With PET-MAD-S 1.6 (machine-learned potential), we obtain for MoRuN₂ (#58) a formation energy from the elements of 0.00 eV per atom.
Calculations on Sc₂BAlN₄ (#123) with GGA-PBE yield a formation energy from the elements of -0.62 eV per atom.
Calculations on ordered Cs₀.₅Na₃.₅MnO₃ (#12) with PBE+U yield a formation energy from the elements of -1.58 eV per atom.
With GGA-PBE, we obtain for AgAuSn (#139) (remark: doubtful: it includes the strain energy of another functional's geometry) a formation energy from the elements of -0.09 eV per atom.
With GGA-PBE, we obtain for Ga₂InP₂Sb (#156) a formation energy from the elements of -0.23 eV per atom.
Calculations on Nb₂GaC MAX phase with GGA-PBE yield a formation energy from the elements of -0.61 eV per atom.
Calculations on Au₆AsPO₈ (#195) with SevenNet-0 (machine-learned potential) yield a formation energy from the elements of -0.48 eV per atom.
Calculations on Hf2PbSi (Pmn21) with GGA-PBE yield a formation energy from the elements of -0.18 eV per atom.
Calculations on SrCrSbO₄ (#62) with PBE+U yield a formation energy from the elements of -2.26 eV per atom.
With PBE+D3(BJ), we obtain for AlB₇N₆P₂ (#8) a formation energy from the elements of -0.50 eV per atom.
With MACE-MPA-0 (machine-learned potential), we obtain for TiCo₂Ag (#123) a formation energy from the elements of 0.03 eV per atom.
Calculations on ordered Sn₀.₂₅Ge₀.₇₅Se (#6) with GGA-PBE (remark: doubtful: it includes the strain energy of another functional's geometry) yield a formation energy from the elements of -0.27 eV per atom.
Calculations on Gd₂ZnSb₂ (#72) with PBE+U yield a formation energy from the elements of -0.70 eV per atom.
With DFT-LDA, we obtain for NaBiHf₂O₆ (#225) a formation energy from the elements of -2.87 eV per atom.
Calculations on Cr₄Fe₂C (#227) with GGA-PBE yield a formation energy from the elements of 0.04 eV per atom.
With GGA-PBE, we obtain for GePb₅C₂ (#160) (remark: doubtful: it includes the strain energy of another functional's geometry) a formation energy from the elements of 0.79 eV per atom.